First-principles data

LiNb3O4 (P-4m2) (without spin polarization) was studied in r²SCAN, where its calculated E_g equals 0.00 eV.
KCl·H2O (Pmma) was studied in HSE, where its calculated E_g equals 6.52 eV.
La2Au (Pnma) was studied in GGA-PBE, where its calculated E_g equals 0.00 eV.
Ag2SeO4 (Fddd) was studied in HSE, where its calculated E_g equals 2.17 eV.
GeO6PbTi (P312) was studied in r2SCAN+rVV10, where its calculated E_g equals 1.57 eV.
Within r2SCAN+rVV10, BeCN2 (Cmc2_1) is found to have a calculated E_g of 1.25 eV.
Within DD-r2SCANH with spin-orbit coupling, SrBe2N2 (I4/mcm) is found to have a calculated E_g of 3.80 eV.
Within HSE, O3SeZn (Pnma) is found to have a calculated E_g of 5.18 eV.
Within HSE, Cl12Ge3Y2 (P-3) is found to have a calculated E_g of 4.10 eV.
Within HSE, AlBaGeH (P3m1) is found to have a calculated E_g of 1.21 eV.
BaGa2SiTe6 (I422) was studied in HSE, where its calculated E_g equals 1.11 eV.
Within HSE, AsBaSe3 (P2_1/c) is found to have a calculated E_g of 2.42 eV.
Within HSE, Ag6Ba2S5 (P-1) is found to have a calculated E_g of 1.59 eV.
LiRhO2 (Fd-3m) was studied in HSE, where its calculated E_g equals 3.37 eV.
Within HSE, BaI5In2Li (Cmc2_1) is found to have a calculated E_g of 2.56 eV.
Ag2CdI4 (I-4) was studied in HSE, where its calculated E_g equals 2.86 eV.
BiO3Tl3 (Cm) was studied in DD-r2SCANH with spin-orbit coupling, where its calculated E_g equals 1.42 eV.
Within r2SCAN+rVV10, 1T-CCl2Lu2 is found to have a calculated E_g of 1.12 eV.
K4O4Sn (P-1) was studied in r²SCAN, where its calculated E_g equals 2.98 eV.
Within HSE, AsKO2 (Pbcm) is found to have a calculated E_g of 5.02 eV.
AcO3Sc (R-3c) was studied in DD-r2SCANH with spin-orbit coupling, where its calculated E_g equals 6.60 eV.
Within r²SCAN, LiZnInO3 (Imm2) is found to have a calculated E_g of 2.06 eV.
AlF6LiZn (P312) was studied in r²SCAN, where its calculated E_g equals 6.57 eV.
Within r2SCAN+rVV10, BaBeHg2S4 (I222) is found to have a calculated E_g of 1.17 eV.